First-principles data

Calculations on orthorhombic Mg2SiSe4 (Pnma) with DFT (r2SCAN) yield a Δa/a (%) per 1% ΔV/V of 0.38, a percentage b-axis strain at 1% volumetric strain of 0.40 and a Δc/c (%) per 1% ΔV/V of 0.22.

Calculations on Mn2Ga2S5 (P-3m1) with r²SCAN+rVV10 yield a Δa/a (%) per 1% ΔV/V of 0.21 and a Δc/c (%) per 1% ΔV/V of 0.59.